Computed values

* bare Ru(0001), reaction Ru(tmm)(CO)3 → C7H5O3Ru* + H* (by C-H scission; Ru(tmm)(CO)3 = tricarbonyl(trimethylenemethane)ruthenium) at a full inhibitor layer of ethanethiol (bound by EtSH → C2H5S* + ½ H2; 6.3 per nm²), less one molecule per cell,, 1.57 nm² cell: r2SCAN+rVV10 (remark: not checked against measurements; the inhibitors move aside, over an unknown barrier) reaction energy from the separated reactants to the adsorbed products 0.47 eV
* Ir-site Al at the [1-10] symmetric tilt Σ3 (112) grain boundary in CsCl-type IrAl, 1 antisite/0.88 nm²: DFT-PBEsol (remark: not checked against measurements) lowest segregation energy, referenced to a substitutional site in bulk IrAl (negative values favour segregation) -1.08 eV
* Ir [Fm-3m], free-standing 0.57 nm diameter [111] nanowire, 12 atoms per repeat: DFT (r2SCAN) (remark: this method missed its lab check on elements' work functions; magnetic here, unlike the bulk, perhaps spuriously) work function Φ 5.00 eV
* amorphous Ga2O3, O atom (neighbours Ga at 1.82 Å (which has 4 O), Ga at 1.88 Å (4 O), Ga at 1.98 Å (5 O); 2.35 Å from the defect) at interstitial H (charge 0; as unbonded H; nearest metals Ga at 2.4 Å, Ga at 2.7 Å, Ga at 2.8 Å, Ga at 2.9 Å and Ga at 3.0 Å): LAK on r2SCAN geometries (remark: a learned potential made the glass; this form is never the stable one in HSE06) s-orbital spin population in the atom's PAW sphere 0.005 electrons, p-orbital spin population in the atom's PAW sphere 0.050 electrons
* single Ag atom on freestanding 1T-PtS<sub>2</sub> monolayer with one S vacancy in the top S layer, landing site when arriving from above: r2SCAN+rVV10 Ag Bader charge 0.35 e, Hirshfeld magnetic moment of Ag 0.06 μ_B, spin moment of the whole cell (N↑ − N↓) 1 μ_B, shortest Ag-Pt distance 2.66 Å
* Si(100)-(2×1), with one H on each dimer atom, reaction Si-H* + Hf(MeCp)2Me(OMe) → Si-Hf(MeCp)2Me* + MeOH (Hf(MeCp)2Me(OMe) = methoxo(methyl)bis(methylcyclopentadienyl)hafnium), 1.18 nm² cell: ωB97M-V//r2SCAN+rVV10 (remark: not checked against measurements) reaction energy from the separated reactants to the adsorbed products 0.47 eV, reaction energy from the separated reactants to the separated products 0.65 eV, energy required to desorb the gaseous product 0.18 eV
* dissociation of adsorbed P2 into 2 P adatoms on the Si-terminated CoSi<sub>2</sub>(111) surface: optB88-vdW//rev-vdW-DF2 (remark: not checked against measurements) energy of reaction with all species adsorbed separately 0.20 eV
* reaction Ti(CH3CH(CH3)O)4(g) + Al(CH3CH(CH2)CH3)3(g) → TiAl(s) + 47/16 CH3C(CH2)CH3(g) + 15/4 CH3CH(CH3)OH(g) + 1/4 CH3CHCH2(g) + 1/4 CO(g): ωB97M-V with measured sublimation enthalpies and rev-vdW-DF2's formation energy of the solid (remark: this method missed its lab check) change in enthalpy on reaction, ΔH, at 298 K 5.33 eV